1. BiCaNaO₄ (P4₁22): HSE06 net spin moment 0.00 μB/atom
2. lead molybdate (PbMoO₄) (P-1): r²SCAN bulk modulus K 48 GPa; vs experimental value: PbMoO4 (I41/a): bulk modulus = 72.29 GPa (298 K, adiabatic, Hill average from single-crystal elastic constants, ultrasonic pulse)
3. Ni₂ZnGeO₅ (R-3m): r²SCAN+U ρ_calc 6.19 g/cc, decomposition energy (negative if stable) 37 meV/atom
4. NiNbSi (P-62m), (20-21) face, no spin: r²SCAN workfunction 4.37 eV
5. CeLiO₂ (P4/mmm): r²SCAN site magnetic moment (max.) 0.76 μB, net magnetization 0.00 T, absolute spin polarisation at the Fermi level 0.00 %, FM stabilisation energy against the most favourable competing order -5 meV per magnetic atom
6. Cu₂Ge₂O₅ (P2/m): r²SCAN ρ_calc 6.19 g/cc, decomposition energy (negative if stable) 51 meV/atom, cohesive energy 4.64 eV atom⁻¹
7. Ba3Cu2Ga (Cmcm): r²SCAN (remark: the magnetic order is undecided) site magnetic moment (max.) 0.05 μB, net magnetization 0.01 T, absolute spin polarisation at the Fermi level 6 %
8. Sn₃Se₇ (P-3m1): r²SCAN+rVV10 ρ_calc 5.67 g/cc, decomposition energy (negative if stable) 125 meV/atom, cohesive energy 3.20 eV atom⁻¹, density of states at the Fermi level 0.35 per eV per atom